Computed values

[DFT-r2SCAN] IrRhAl2 in No. 123, +2% biaxial strain parallel to (001): density of states N(E) averaged over approximately EF ± 0.2 eV = 0.292 states/eV per atom, mean magnitude of the group velocity on the Fermi surface = 4.288 10⁵ m/s, elastic strain energy = 13.31 meV atom⁻¹, average in-plane stress (tensile positive) = 7.862 GPa
[DFT-PBEsol] AuSn8Sb in C222, +1.5% biaxial strain in the (010) plane, other dimensions held (remark: doubtful: the k-mesh, or the interpolation on it, may be too coarse): minimum first-shell distance around Sb = 3.118 Å, longest Sb–X distance (X = first-shell neighbor) = 3.210 Å
[DFT-PBE] tantalum pentoxide (Ta2O5) in No. 12 (remark: doubtful: it includes the strain energy of another functional's geometry): formation energy = -2.8 eV atom⁻¹ [experimental value: Ta2O5 (β, orthorhombic): formation enthalpy -2047.3 kJ/mol]
[DFT-r2SCAN] SnPtS2Se2 in No. 44: calculated E_gap = 0.7 eV